When strontium copper ruthenium oxide (Sr2CuRuO6) [I4/m] is calculated with r2SCAN+U, the interband imaginary permittivity ε″ at 3 eV is 6.4 and the interband imaginary permittivity ε″ at 5 eV is 6.0.
We ran r2SCAN on ScAgGaSn intermetallic [Pmmm] and found that its interband imaginary permittivity ε″ at 0.5 eV is 29, its interband imaginary permittivity ε″ at 0.75 eV is 34, its interband imaginary permittivity ε″ at 1 eV is 31, its interband imaginary permittivity ε″ at 1.25 eV is 34, its interband imaginary permittivity ε″ at 1.5 eV is 33 and its interband imaginary permittivity ε″ at 2 eV is 25.
When strontium iridium phosphide (Sr2IrP) [Amm2] is calculated with r2SCAN+rVV10, the interband imaginary permittivity ε″ at 3 eV is 10 and the interband imaginary permittivity ε″ at 5 eV is 5.2.
We ran r2SCAN on strontium palladium silicide (SrPdSi) [P2_13] and found that its interband imaginary permittivity ε″ at 3 eV is 11 and its interband imaginary permittivity ε″ at 5 eV is 4.4.